{"formula": "amorphous SiO2 with 4.1 OH per nm²", "case": "reaction O-H* + Al(iBu)3 → O-Al(iBu)2* + isobutane (Al(iBu)3 = triisobutylaluminium) at a full inhibitor layer of (dimethylamino)trimethylsilane (bound by SiMe3(NMe2) + H* → SiC3H9* + C2H7N; 2.8 per nm²), 1.45 nm² cell", "xc": "r2SCAN+rVV10", "remark": "one patch of a glass that a learned potential made; the slab has a lower form", "Bader charge of the reacting O atom at the transition state [e]": -1.57, "Bader charge of the reacting H atom at the transition state [e]": 0.51, "Bader charge of the reacting Al atom at the transition state [e]": 2.41, "Bader charge of the reacting C atom at the transition state [e]": -0.65}
{"formula": "pristine Pt(111)", "case": "reaction C4H7O* → C4H6O + H* at a full inhibitor layer of butanal (bound by butanal → C4H7O* + ½ H2; 5.4 per nm²), 1.67 nm² cell", "xc": "optB88-vdW//r2SCAN+rVV10", "remark": "r2SCAN+rVV10 missed its lab check on layers' densities and losses; the reference surface relaxed to a lower form", "activation barrier [eV]": 1.14, "reaction energy (to the adsorbed products) [eV]": 0.47}
{"formula": "OH-terminated amorphous Al2O3 (7.2 OH nm⁻²)", "case": "MoO2Cl2 adsorbed on a full inhibitor layer of pinacolborane (bound by HBpin + H* → BC6H12O2* + H2; 2.7 per nm²), 1.11 nm² cell", "xc": "optB88-vdW//r2SCAN+rVV10", "remark": "not checked against measurements; one patch of a glass that a learned potential made; the slab has a lower form", "molecular adsorption energy (negative if bound) [eV]": -0.76}
{"formula": "amorphous HfO2 surface with OH groups at a density of 6.7 nm⁻², following the adsorption step Ru(PhEt)(Et-chd) + O-H* → O-Ru(PhEt)(Et-chd·H)*", "case": "reaction Ru(PhEt)(Et-chd·H)* + H2 → Ru(Et-chd·H)(H2)* + PhEt (with further changes of bonds), 1.19 nm² cell", "xc": "rev-vdW-DF2//r2SCAN+rVV10", "remark": "not checked against measurements; a lower path may exist; one patch of a glass that a learned potential made; the precursor's own reaction is doubtful; the saddle covers only part of the step", "activation barrier (from the adsorbed state) [eV]": 1.23, "transition-state energy (relative to the separated reactants) [eV]": 1.08}
{"formula": "pristine Ru(0001)", "case": "reaction 2 PC8H18O3* → P2C16H34O5* + H2O* at a full inhibitor layer of octylphosphonic acid (bound by OctPO3H2 → PC8H18O3* + ½ H2; 5.7 per nm²), 1.57 nm² cell", "xc": "rev-vdW-DF2//r2SCAN+rVV10", "remark": "r2SCAN+rVV10 missed its lab check on layers' densities and losses; the reference surface relaxed to a lower form", "activation barrier [eV]": 1.70}
{"formula": "amorphous MoO3 slab with a surface OH density of 4.1 per nm², modeling the native oxide on molybdenum", "case": "bis(ethylcyclopentadienyl)ruthenium adsorbed on a full inhibitor layer of 3-hexyne (bound by hexyne + H* → C6H11*; 2.7 per nm²), 1.46 nm² cell", "xc": "rev-vdW-DF2//r2SCAN+rVV10", "remark": "not checked against measurements; one patch of a glass that a learned potential made", "molecular adsorption energy (negative if bound) [eV]": -0.59}
{"formula": "bare TiN(100)", "case": "bis(1-dimethylamino-2-propoxo)copper adsorbed, 1.78 nm² cell, gas at 10 Pa", "xc": "transition-state theory on r2SCAN+rVV10", "remark": "not checked against measurements; the adsorbed molecule has a nearly broken bond", "log10 of the equilibrium fractional coverage by the intact molecule, ignoring reactions (250 °C)": 0.0}
{"formula": "β-Si3N4(0001) with 6.0 OH and 6.0 NH per nm², carrying the product of O-H* + Ru(EtCp)(NC4H4) → O-Ru(EtCp)* + pyrrole", "case": "reaction Ru(EtCp)* + H2 → RuH* + EtCpH, 1.50 nm² cell", "xc": "r2SCAN+rVV10", "remark": "the saddle may be that of another motion; the slab has a lower form", "Bader charge of the reacting Ru atom at the transition state [e]": 0.88}
{"formula": "θ-TaN(0001) with a complete NH layer occupying the sites of the next N layer", "case": "aniline adsorbed, 0.89 nm² cell", "xc": "transition-state theory on r2SCAN+rVV10", "remark": "not checked against measurements; a structure isn't fully relaxed", "Arrhenius activation energy of molecular desorption (250 °C) [eV]": 0.51, "log10 of the prefactor of molecular desorption in s⁻¹ (250 °C)": 16.4, "log10 of the rate constant of molecular desorption in s⁻¹ (150 °C)": 10.3, "log10 of the rate constant of molecular desorption in s⁻¹ (250 °C)": 11.5, "log10 of the rate constant of molecular desorption in s⁻¹ (350 °C)": 12.2, "log10 of the rate constant of molecular desorption in s⁻¹ (450 °C)": 12.8}
{"formula": "pristine Cu(111)", "case": "reaction Ru(tmm)(CO)3 → Ru(tmm)(CO)2* + CO* (Ru(tmm)(CO)3 = tricarbonyl(trimethylenemethane)ruthenium) at a full inhibitor layer of 1,2,4-triazole (bound by triazole → C2H2N3* + ½ H2; 5.4 per nm²), less one molecule per cell,, 1.48 nm² cell, gas at 10 Pa", "xc": "transition-state theory on r2SCAN+rVV10", "remark": "not checked against measurements; a spectator ligand has slipped on or left its metal; from a constrained structure, not a true saddle; the inhibitors move aside, over an unknown barrier; the product can fall back, so it assumes a further step that takes 1 s; with estimated vibrations", "log10 of the net rate per site in s⁻¹, ignoring competing reactions (150 °C)": -18.8, "log10 of the net rate per site in s⁻¹, ignoring competing reactions (250 °C)": -17.8, "log10 of the net rate per site in s⁻¹, ignoring competing reactions (350 °C)": -17.0}
{"formula": "silicon (100)-(2×1) surface in which every dimer carries one OH group and one hydrogen atom (OH always on the same side of the row)", "case": "tetrakis(dimethylamido)hafnium adsorbed on a full inhibitor layer of (dimethylamino)trimethylsilane (bound by SiMe3(NMe2) + H* → SiC3H9* + C2H7N; 3.4 per nm²), less one molecule per cell,, 1.18 nm² cell", "xc": "r2SCAN+rVV10", "remark": "not checked against measurements", "molecular adsorption energy (negative if bound) [eV]": -0.83}
{"formula": "wurtzite CoO(0001) with 5.7 bridging OH per nm² (a model of cobalt's native oxide), carrying the product of Ru(dmbd)(CO)3 → Ru(dmbd)(CO)2* + CO", "case": "reaction Ru(dmbd)(CO)2* + H2 → RuH(CO)2(dmbd·H)*, 1.40 nm² cell", "xc": "rev-vdW-DF2//r2SCAN+rVV10", "remark": "not checked against measurements; this method nearly closes the oxide's gap", "activation barrier (from the adsorbed state) [eV]": 1.45, "transition-state energy (relative to the separated reactants) [eV]": 1.38, "reaction energy (from the separated reactants to the adsorbed products, with the surface annealed) [eV]": -0.30}